Co_6/m-WO3(001) (clean surface), lowest form found, unreacted with the surface; rev-vdW-DF2 (remark: the same calculation in r2SCAN+rVV10 missed its lab check; an atom lies within the surface); formation energy per metal atom (reference: bulk metal): 1.41 eV; per-atom atomisation energy of the adsorbed cluster into gas-phase atoms, leaving the clean slab: 3.76 eV; energy cost of dividing into two surface-bound clusters with 4 and 2 atoms: 0.03 eV; energy cost of dividing into two surface-bound clusters with 3 and 3 atoms: 0.68 eV
Nb_4/β-Si3N4(0001) (bare surface), lowest form found, unreacted with the surface; r²SCAN+rVV10 (remark: this method missed its lab check; an atom lies within the surface; the surface is metastable, as it has a lower form); formation energy per metal atom (reference: bulk metal): 0.12 eV; per-atom atomisation energy of the adsorbed cluster into gas-phase atoms, leaving the clean slab: 6.64 eV; energy cost of dividing into two surface-bound clusters with 2 and 2 atoms: 0.12 eV
4-atom Re cluster on the Ti(0001) surface, lowest form found, unreacted with the surface; PBEsol (remark: the same calculation in r2SCAN+rVV10 missed its lab check; the program warned about an electronic state; the slab's magnetism may be an artefact); formation energy per metal atom (reference: bulk metal): 1.00 eV; per-atom atomisation energy of the adsorbed cluster into gas-phase atoms, leaving the clean slab: 7.78 eV; energy cost of dividing into two surface-bound clusters with 2 and 2 atoms: 0.79 eV
Pd_4 on ML 1T-HfS2, lowest form found, unreacted with the surface; r²SCAN+rVV10 (remark: this method missed its lab check; this method wrongly makes the bulk metal magnetic); formation energy per metal atom (reference: bulk metal): 1.03 eV
Zn_3 on ML 1T-SnS2, lowest form found, unreacted with the surface; rev-vdW-DF2 (remark: the same calculation in r2SCAN+rVV10 missed its lab check; the flat form isn't level); formation energy per metal atom (reference: bulk metal): 0.49 eV; per-atom atomisation energy of the adsorbed cluster into gas-phase atoms, leaving the clean slab: 0.61 eV
a 2-atom Pd cluster on bare ZrN(100), lowest form found, unreacted with the surface; r²SCAN+rVV10 (remark: this method missed its lab check; this method wrongly makes the bulk metal magnetic); formation energy per metal atom (reference: bulk metal): 0.72 eV